[harmonic transition-state theory on r²SCAN+rVV10//rev-vdW-DF2] conversion of adsorbed MoO2I2 and adsorbed silicon into adsorbed MoO2I and adsorbed SiI on Mo(110) (remark: the same calculation in rev-vdW-DF2 missed its lab check on barriers; a bond is so stretched that an adsorbate may be little more than its pieces): log10(k_rev/s⁻¹) at 300 °C, per site at unit coverages = 8.7
[harmonic transition-state theory on RPBE//rev-vdW-DF2] reaction Ru(PhEt)(chd)* → Ru(PhEt)* + chd* on Ru(0001), PhEt: ethylbenzene, chd: 1,3-cyclohexadiene (remark: the path may rise further; only an estimate, as no saddle converged): log10(k_rev/s⁻¹) at 300 °C, per site at unit coverages = -17.6, log10 γ at 300 °C, γ = reaction probability per gas-surface collision = -22.4
[harmonic transition-state theory on RPBE//rev-vdW-DF2] the reaction SiClCH3* → SiCH3* + Cl* on Si-terminated tetragonal MoSi2(112) (remark: the surface itself rearranges): log10(k_rev/s⁻¹) at 300 °C, per site at unit coverages = 5.8